{"formula": "SrAgO2", "sg": "P4/mmm", "xc": "MACE-MPA-0 (machine-learned potential)", "lowest Γ-point phonon frequency excluding acoustic modes (imaginary reported as negative) [cm^-1]": 66.40}
{"formula": "ZnCdSe2", "sg": "Pmc21", "xc": "DFT (r2SCAN)", "ΔE_f [eV per atom]": -0.8}
{"formula": "ScHfZr₂", "sg": "No. 123", "xc": "hybrid DFT (HSE06)", "lowest Γ-point phonon frequency excluding acoustic modes (imaginary reported as negative) [cm^-1]": -72.67}
{"formula": "PbBi2SnO6", "sg": "R3", "xc": "MACE-MPA-0+D3(BJ) (machine-learned potential)", "average volume per atom [Å^3/atom]": 16}
{"formula": "Sc₄SnO₈", "sg": "No. 12", "xc": "DFT (r2SCAN)", "ΔE_f [eV per atom]": -3.3}
{"formula": "Rb₂KNa₃F₆", "sg": "No. 5", "xc": "DFT-PBEsol", "remark": "doubtful", "directional harmonic mean hole mass ⟨1/m_h*⟩⁻¹ [mₑ]": 3.453}
{"formula": "ordered NbGa₀.₅Al₁.₅", "sg": "No. 166", "case": "external pressure of 3 GPa", "xc": "r²SCAN+SOC", "computed bandgap [eV]": 0.0}
{"formula": "Ba₂ZrGeO₆", "sg": "No. 225", "case": "at the lattice parameters of Ba₂ZrSnO₆", "xc": "HSE06+BSE", "n(589 nm) with excitonic effects": 2.188}
{"formula": "CsRbBr2F2", "sg": "I4mm", "case": "at 4 GPa", "xc": "r²SCAN+D3(BJ)", "average volume per atom [Å^3/atom]": 25}
{"formula": "Pd4AuIn", "sg": "C2/m", "case": "at 12 GPa", "xc": "hybrid DFT (HSE06)", "computed bandgap [eV]": 0.0}
{"formula": "ordered LaSe₀.₇₅S₀.₂₅", "sg": "No. 221", "xc": "revTPSS", "remark": "doubtful: the k-mesh, or the interpolation on it, may be too coarse", "DOS within ~0.2 eV of E_F [states/eV per atom]": 0.513}
{"formula": "Y₂Rh₂PbSi", "sg": "No. 74", "xc": "DFT (LDA)", "ΔE_f [eV per atom]": -0.8}
{"formula": "SrVF₆", "sg": "No. 166", "case": "under biaxial strain of +2% in the (11-20) plane, other dimensions fixed", "xc": "r²SCANh", "computed bandgap [eV]": 2.3}
{"formula": "MgLaPt₂Zn₂", "sg": "No. 164", "xc": "DFT-PBEsol", "DOS within ~0.2 eV of E_F [states/eV per atom]": 0.369, "G_Hill [GPa]": 36.59, "modulus of elasticity (Hill average) [GPa]": 98.32, "elastic stiffness coefficient c11 [GPa]": 179.1, "elastic stiffness coefficient c12 [GPa]": 112.3, "elastic stiffness coefficient c13 [GPa]": 62.07}
{"formula": "YZr3N4", "sg": "Pm-3m", "xc": "DFT-PBEsol", "DOS within ~0.2 eV of E_F [states/eV per atom]": 0.281}
{"formula": "MoSnO2", "sg": "C2/m", "xc": "PBEsol+DMFT", "computed bandgap [eV]": 0.0}
{"formula": "RbCdPBr₃Cl₃", "sg": "No. 1", "xc": "DFT-PBEsol", "lowest Γ-point phonon frequency excluding acoustic modes (imaginary reported as negative) [cm^-1]": 21.94, "average high-frequency dielectric constant": 3.396, "directionally averaged long-wavelength refractive index": 1.843}
{"formula": "TaPd5", "sg": "C2/m", "xc": "optB86b-vdW", "DOS within ~0.2 eV of E_F [states/eV per atom]": 0.502}
{"formula": "In₄AsPSb₂", "sg": "No. 82", "case": "-1% uniaxial strain parallel to [001]", "xc": "DFT (r2SCAN)", "average volume per atom [Å^3/atom]": 31}
{"formula": "NiAu", "sg": "No. 129", "xc": "OFR2", "DOS within ~0.2 eV of E_F [states/eV per atom]": 0.874, "mean Fermi speed [10⁵ m/s]": 2.821, "spin polarization near the Fermi level [%]": -60.91, "highest spin moment of any atom [Bohr magnetons]": 0.560}
{"formula": "ZrPd3", "sg": "I4/mmm", "xc": "EAM (force field)", "G_Hill [GPa]": 24.08, "modulus of elasticity (Hill average) [GPa]": 68.80, "elastic stiffness coefficient c11 [GPa]": 167.2, "elastic stiffness coefficient c12 [GPa]": 155.6, "elastic stiffness coefficient c13 [GPa]": 155.1, "elastic stiffness coefficient c33 [GPa]": 177.6}
{"formula": "Ba₂Zn₄Al₂SiGe", "sg": "No. 38", "case": "-0.75% uniaxial strain parallel to [001]", "xc": "DFT (r2SCAN)", "average volume per atom [Å^3/atom]": 22}
{"formula": "RbInS₂", "sg": "No. 119", "xc": "DFT (r2SCAN)", "remark": "without LO-TO splitting", "top zone-centre optical mode [cm^-1]": 295}
{"formula": "PtSSe", "sg": "No. 12", "xc": "HSE06+D3(BJ)", "average volume per atom [Å^3/atom]": 20}
{"formula": "In", "sg": "No. 63", "xc": "DFT-PBEsol", "remark": "doubtful", "mean Fermi speed [10⁵ m/s]": 13.30, "energy relative to the I4/mmm phase [meV atom⁻¹]": 4.63}
{"formula": "AlTaGe", "sg": "No. 129", "xc": "DFT-PBEsol", "ΔE_f [eV per atom]": -0.2}
{"formula": "TaIrSi", "sg": "F-43m", "case": "-1.5% uniaxial strain along [111]", "xc": "DFT-PBEsol", "E(ε) − E(0) [meV atom⁻¹]": 3.651, "uniaxial stress σ (positive in tension) [GPa]": -4.386}
{"formula": "ScMnAsO", "sg": "No. 129", "case": "(001) plane strained biaxially by +1%", "xc": "PBEsol+DMFT", "largest local d moment surviving at long times in the paramagnet [Bohr magnetons]": 3.247, "largest instantaneous d-shell moment m_inst [Bohr magnetons]": 3.478}
{"formula": "TaNbCu₃Al₃", "sg": "No. 99", "case": "(001) plane strained biaxially by -3%", "xc": "DFT-PBEsol", "remark": "without LO-TO splitting", "top zone-centre optical mode [cm^-1]": 390}
{"formula": "HfMoS₃Te", "sg": "No. 156", "case": "under biaxial strain of +1.6% in the (0001) plane, other dimensions fixed", "xc": "hybrid DFT (HSE06)", "computed bandgap [eV]": 0.0}
{"formula": "Na₃HgF₆", "sg": "No. 146", "xc": "hybrid DFT (HSE06)", "average volume per atom [Å^3/atom]": 15}
{"formula": "BaGa₂Si₂", "sg": "No. 164", "xc": "PET-OMat-S (machine-learned potential)", "ΔE_f [eV per atom]": -0.2}